Task: estimate the DD-r2SCAN + one-dimensional multiphonon theory with HSE06 coupling result for a substitutional indium atom complexed with a substitutional gold atom (InSi–AuSi) in elemental silicon (net spin 1 μB at charge -1 and 0 μB at charge -2) (remark: such values missed their lab check badly, and real capture can be far faster).
Answer: direct multiphonon-emission cross section for conduction-band electron capture at room temperature, q = -1 1.9e-17 cm²

Q: What does transition-state theory on r2SCAN+rVV10 give for the reaction C2H5O* → C2H4 + O* + H* at a full inhibitor layer of ethanol (bound by EtOH + OH* → C2H5O* + H2O; 4.1 per nm²) on amorphous TiO$_2$ surface with an OH density of 4.1 nm⁻² (1.46 nm² cell) (remark: this method missed its lab check on layers' densities and losses; one patch of a glass that a learned potential made)?
A: The common logarithm of k$_{des}$ in s⁻¹ for the volatile product at 250 °C is 11.6.

Task: estimate the LAK on r2SCAN geometries result for InGaZnO$_4$:Nb (R3m, 11.1% substitution on the In site, [Nb] = 1.4×10²¹ cm⁻³) (crystal with Ga and Zn in separate layers, periodic array of neutral dopants, at the undoped r2SCAN lattice, site symmetry m, no spin-orbit coupling) (remark: not checked against measurements; another form is close in energy, and other methods may prefer it).
Answer: mean energy of the third-lowest majority-spin Nb d level in the conduction band (above the valence band edge) 3.36 eV, bottom of the third-lowest majority-spin Nb d level in the conduction band (above the valence band edge) 3.34 eV, top of the third-lowest majority-spin Nb d level in the conduction band (above the valence band edge) 3.39 eV, filling of the third-lowest majority-spin Nb d level in the conduction band 0.0 % and share on Nb of the third-lowest majority-spin Nb d level in the conduction band 76 %

Task: estimate the HSE06 result for interstitial chlorine (Cl$_{\mathrm{i}}$) in monoclinic ordered Sc$_{0.125}$Al$_{0.875}$N in Cm (an ordered alloy) (remark: a lower state may be missing; not converged with the cell's size; the host's gap may be too narrow; this method missed its lab check).
Answer: (-/0) level relative to the valence band maximum 2.89 eV and (-/0) level's depth below the conduction band minimum 2.49 eV

Task: estimate the B2GP-PLYP-D3(BJ)//ωB97X-D3(BJ) result for the gas-phase dissociation Si(CH2tBu)(OMe)3 → Si(CH2tBu)(OMe)2 + OCH3 (remark: not checked against measurements).
Answer: BDE(0 K) 5.23 eV

Q: What does r2SCAN-D4//ωB97X-D3(BJ) give for gas-phase dissociative attachment (e + Si(SiH$_3$)F → SiH$_3$ + SiF⁻) (remark: not checked against measurements)?
A: The thermodynamic threshold (T = 0 K) is 1.21 eV.

Task: estimate the r2SCAN result for F at the Σ19 (116)[1-10] symmetric tilt grain boundary in bcc Mo (one solute atom per 0.61 nm²) (remark: not checked against measurements).
Answer: free surface segregation energy E$_{seg}$ (bulk Mo substitutional reference, most stable site on either fracture surface, exothermic negative) -5.72 eV

Task: estimate the rev-vdW-DF2 result for the reaction Ru(cymene)(chd)* → Ru(cyclo[CH2CHCHCHCHCH])(cymene)* + H* on Ru(0001) precovered with 5.7 NH per nm² (1.59 nm² cell, chd: 1,3-cyclohexadiene, cymene: p-cymene).
Answer: C-H bond length in the transition state (breaking bond) 1.60 Å, ν$_{imag}$ of the transition state (magnitude, slab frozen) 805 cm-1, q$_{Bader}$(ads) at the TS -0.20 e and zero-point vibrational energy correction to the forward reaction barrier -0.21 eV

Task: estimate the HSE06 + Boltzmann transport with a constant mean free path result for LiIr in P-6m2 (r2SCAN structure) (remark: not checked against measurements).
Answer: transverse orbital magnetoresistance Δρ/ρ at Bλ = 100 T nm (averaged over three axes) 0.37 %, transverse orbital magnetoresistance Δρ/ρ at Bλ = 1000 T nm (averaged over three axes) 16 %, orbital Δρ$_∥$/ρ$_0$ averaged over three axes at Bℓ = 100 T·nm 0.011 % and orbital Δρ$_∥$/ρ$_0$ averaged over three axes at Bℓ = 1000 T·nm 0.23 %

Q: What does HSE06 ΔSCF on r2SCAN geometries give for an In atom (neighbours O at 2.03, 2.05, 2.21, 2.25 and 2.31 Å; nearest metal Ga at 2.88 Å; 2.4 Å from the defect) at an O vacancy (charge +2; the missing O was bonded to 2 In and 2 Zn; nearest metals In at 2.2 Å, In at 2.4 Å, Zn at 2.7 Å, Zn at 2.9 Å and Zn at 3.1 Å) in InGaZnO$_4$ quenched into the amorphous state at 270 K ps⁻¹ (remark: not checked against measurements; a learned potential made the glass; without the cell's charged background, about 0.2 eV higher per unit of positive charge)?
A: The In 3d core-level shift (CLS) from the mean In binding energy in the pristine film is 0.62 eV.

Task: estimate the DD-PBE0 on r2SCAN geometries result for an extra Pb atom in amorphous Al2O3 (Fermi level at mid-gap) (remark: not checked against measurements; a learned potential made the glass).
Answer: equilibrium charge state 2 e

Q: What does transition-state theory on r2SCAN+rVV10 give for the reaction Si-O + NH3 → Si-NH2 + H-O of one molecule with one Si-O bond in phosphosilicate glass with one P to eight Si (modelled as Si32P4O74) (at one 1.62 Å bond picked as typical, with the attacked Si bonded to 4 O, and the leaving O to 2 Si at an angle of 131° to the bond) (remark: not checked against measurements; the glass is a bond-switching model; may be several orders of magnitude too high; no tunnelling or back reaction)?
A: The log10(k/s⁻¹) at 25 °C, with the molecule already next to the bond is -20.0 and the reaction rate per bond at 25 °C in equilibrium with a gas reservoir at 1 bar (log10 of the value in s⁻¹) is -23.5.

Task: estimate the r2SCAN on HSE06 geometries result for F on O's site next to P on Si's site in alpha-quartz SiO2 in P3221 (charge -1, spin 1/2, about C1 symmetry, nucleus: O with 1 Si at 1.61 Å and 1 P at 1.62 Å, 1.62 Å from the atom with the most spin) (remark: this charge is never the stable one).
Answer: ¹⁷O C$_Q$ -7.15 MHz and Voronoi spin population of the atom 0.027 electrons

Task: estimate the ωB97M-V//r2SCAN+rVV10 result for the reaction Hf-N-H* + Ti(NMe2)4 → Hf-N-Ti(NMe2)3* + HNMe2 (next cycle's ligand exchange; following N-H* + HfCl4 → N-HfCl3* + HCl and then N-HfCl3* + NH3 → N-HfCl2(NH2)* + HCl and then N-HfCl2(NH2)* + NH3 → N-HfCl(NH2)2* + HCl and then N-HfCl(NH2)2* + NH3 → N-Hf(NH2)3* + HCl; the grafted Hf is bonded to one N and two NH2 of the surface) on (0001) surface of β-Si$_3$N$_4$ covered by 6.0 NH$_2$ and 6.0 NH per nm² (1.50 nm² cell) (remark: not checked against measurements).
Answer: ΔE$_{ads}$ before reaction (negative if bound) -0.86 eV, energy of the separated products relative to the separated reactants -0.45 eV, best-site reaction energy including product desorption, from separated reactants to separated products (best of the sites found) -0.83 eV, E(adsorbed products) − E(separated reactants), before desorption -0.94 eV and ΔE$_{des}$ of the gaseous product 0.49 eV

Q: What does HISS give for an O$_2$ molecule at an interstitial site in amorphous InGaZnO with an In:Ga:Zn ratio of 5:1:3 (at a site beside a void where it rests at charge 0 as a triplet O2 molecule, with O bonded to no metal, and O bonded to no metal, Fermi level at the conduction band minimum, against O2 gas) (remark: a learned potential made the glass; not checked against measurements, and a related check on crystals missed; without dispersion; one site in one model)?
A: The formation energy in charge state 0 is 0.75 eV and the formation energy in charge state -1 is -0.10 eV.

Q: What does LDA on r2SCAN+rVV10 geometries give for a free-standing (100) film of 6 cation layers cut from non-polar orthorhombic (Pbcn) HfO2 (indexed on a 4.9 × 5.7 × 5.2 Å cell, at -3% biaxial strain, bare) (remark: not checked against measurements; the film left that phase as it relaxed, and what it became depends on the search)?
A: The (E$_{slab}$ − N·E$_{bulk}$)/(2A), with E$_{bulk}$ at the same strain as the slab is 1.651 J/m2, the energy with respect to strain-free monoclinic bulk (P21/c) is 671.5 meV per cation and the absolute vacuum-level difference between the two surfaces is 0.00 eV.

Task: estimate the r2SCAN-D4//ωB97X-D3(BJ) result for the GeBrI + I⁻ channel of DEA to gaseous GeBrI$_2$ (remark: not checked against measurements).
Answer: thermodynamic threshold (T = 0 K) -1.84 eV

Task: estimate the scalar-relativistic r2SCAN result for a neutral As atom interacting with a neutral Hg atom in vacuum (lowest electronic state found, head-on collision, by centre-of-mass energy) (remark: not checked against measurements).
Answer: classical turning point at 1 eV 2.168 Å, classical turning point at 3 eV 1.935 Å, classical turning point at 10 eV 1.684 Å, classical turning point at 30 eV 1.440 Å, classical turning point at 100 eV 1.171 Å and classical turning point at 300 eV 0.935 Å

Task: estimate the ωB97M-V//ωB97X-D3(BJ) result for gaseous CoF2(OH) (name: difluoro(hydroxo)cobalt) (remark: not checked against measurements; a ground state's spin is unsure).
Answer: adiabatic ionization energy (AIE) 11.58 eV

Task: estimate the RPBE//rev-vdW-DF2 result for adsorbed SiH$_3$I on the Si-terminated (111) surface of C54-phase TiSi$_2$ at a preadsorbed Si coverage of 15.4 atoms nm⁻² (1.36 nm² cell) (remark: the same calculation in rev-vdW-DF2 missed its lab check on clean surfaces; the layer is metastable).
Answer: E$_{ads}$ (negative if bound) 0.19 eV

Task: estimate the r2SCAN on r2SCAN+rVV10 geometries result for the reaction B-N + NH3 → B-NH2 + H-N of one molecule with one B-N bond in amorphous SiBCN with 8% H (modelled as Si28B24N54C8H10) (at one 1.48 Å bond picked for a low transition state, with the attacked B bonded to 2 N and 1 C, and the leaving N to 2 B and 1 Si at angles of 102° and 112° to the bond) (remark: not checked against measurements; the glass is a bond-switching model; this glass's gap and easiest reactions may be those of defects).
Answer: E(pre-reaction complex) − E(empty glass) − E(free molecule) -0.22 eV

Q: What does RPBE give for grain boundary diffusion of H along the Σ3(112)[1$\bar{1}$0] symmetric tilt boundary of fcc Rh (remark: the same calculation in r2SCAN missed its lab check)?
A: The segregation energy referenced to the solute's lowest-energy site in bulk Rh (negative values favor segregation) is -0.22 eV.

Q: What does HSE06 on r2SCAN+rVV10 geometries give for Hf$_{0.5}$Zr$_{0.5}$O$_2$ (polar orthorhombic Pca2₁) doped with Ca on 3.12% of the cation sublattice and charge-balanced by vacancies on 1.56% of O sites ((111) film at -2% biaxial strain, one quasi-random Zr16Hf15CaO63 cell, lowest unconstrained path found for polarization reversal in 32 formula units) (remark: not checked against measurements)?
A: The polarization reversal barrier is 30.2 meV per formula unit.

Task: estimate the ωB97M-V//ωB97X-D3(BJ) result for gaseous CrOCl4 (name: tetrachlorooxochromium).
Answer: Cl 3p character of the added electron's orbital in the geometry-optimised anion 100 % and RMS radius of the excess-electron orbital in the relaxed anion 2.5 Å